Q: What does PBEsol give for tetragonal (P42/nmc) Hf0.5Zr0.5O2 with Al on 3.12% of the cation sites, Gd on 3.12% of the cation sites and compensating vacancies on 1.56% of the O sites (stress-free, one quasi-random Hf15Zr15AlGdO63 cell) (remark: not checked against measurements; the tetragonal cell is distorted, and is tetragonal only on average)?
A: The ε_∞ (mean) is 5.26.

Task: estimate the r2SCAN result for tetragonal (P42/nmc) ZrO2 with Sc on 12.5% of the cation sites and compensating vacancies on 3.12% of the O sites (clamped to the polar phase's (111) plane at +2% biaxial strain, in its own lowest orientation, one quasi-random Zr28Sc4O62 cell) (remark: not checked against measurements; the tetragonal cell is distorted, and is tetragonal only on average).
Answer: ε_∞ (mean) 4.91

Task: estimate the HSE06 result for the tetragonal polymorph of ZrO2 (P42/nmc) with 6.25% of its cation sites taken by Y and 3.12% by W (σ = 0, single SQS configuration, Zr29Y2WO64) (remark: not checked against measurements).
Answer: ε_∞ (mean) 4.70

Q: What does HSE06 give for tetragonal (P42/nmc) Hf0.25Zr0.75O2 with Al on 6.25% of the cation sites and compensating vacancies on 1.56% of the O sites (stress-free, one quasi-random Zr23Hf7Al2O63 cell) (remark: not checked against measurements; the cell is held, and may deform if free)?
A: The ε_∞ (mean) is 4.55.

Task: estimate the LDA result for monoclinic ZrO2, space group P21/c, with Sr on 3.12% and Nb on 6.25% of cation sites (σ = 0, single SQS configuration, Zr29Nb2SrO64) (remark: not checked against measurements).
Answer: ε_∞ (mean) 5.39

Q: What does LDA give for the tetragonal polymorph of ZrO2 (P42/nmc) with 6.25% of its cation sites taken by Ba and 12.5% by Ta (σ = 0, single SQS configuration, Zr26Ta4Ba2O64) (remark: not checked against measurements; the tetragonal cell is distorted, and is tetragonal only on average)?
A: The ε_∞ (mean) is 5.58.

Task: estimate the HSE06 result for monoclinic Hf0.5Zr0.5O2, space group P21/c, with Ba on 3.12% and Ta on 6.25% of cation sites (σ = 0, single SQS configuration, Zr15Hf14Ta2BaO64) (remark: not checked against measurements).
Answer: ε_∞ (mean) 4.44

Q: What does r2SCAN give for the tetragonal polymorph of HfO2 (P42/nmc) with 12.5% of its cation sites taken by Y and 6.25% by Mo (σ = 0, single SQS configuration, Hf26Y4Mo2O64) (remark: not checked against measurements; the tetragonal cell is distorted, and is tetragonal only on average)?
A: The ε_∞ (mean) is 4.79.

Task: estimate the r²SCAN+rVV10 result for monoclinic HfO2, space group P21/c, with Ca on 6.25% and W on 6.25% of cation sites (σ = 0, single SQS configuration, Hf28Ca2W2O64) (remark: not checked against measurements).
Answer: ε_∞ (mean) 4.69

Task: estimate the PBEsol result for monoclinic HfO2, space group P21/c, with Ba on 3.12% and Mo on 3.12% of cation sites (σ = 0, single SQS configuration, Hf30BaMoO64) (remark: not checked against measurements).
Answer: ε_∞ (mean) 5.16

Q: What does LDA give for monoclinic ZrO2, space group P21/c, with Ge on 6.25% and Sn on 6.25% of cation sites (σ = 0, single SQS configuration, Zr28Ge2Sn2O64) (remark: not checked against measurements)?
A: The ε_∞ (mean) is 5.23.

Q: What does HSE06 give for tetragonal (P42/nmc) Hf0.5Zr0.5O2 with Ge on 6.25% of the cation sites and Ce on 6.25% of the cation sites (stress-free, one quasi-random Hf14Zr14Ge2Ce2O64 cell) (remark: not checked against measurements)?
A: The ε_∞ (mean) is 4.65.

Task: estimate the LDA result for the tetragonal polymorph of Hf0.5Zr0.5O2 (P42/nmc) with 6.25% of its cation sites taken by Ga and 6.25% by P (σ = 0, single SQS configuration, Hf14Zr14Ga2P2O64) (remark: not checked against measurements; the tetragonal cell is distorted, and is tetragonal only on average).
Answer: ε_∞ (mean) 5.13

Task: estimate the r²SCAN+rVV10 result for tetragonal (P42/nmc) Hf0.5Zr0.5O2 with Y on 6.25% of the cation sites and W on 3.12% of the cation sites (stress-free, one quasi-random Zr15Hf14Y2WO64 cell) (remark: not checked against measurements).
Answer: ε_∞ (mean) 4.93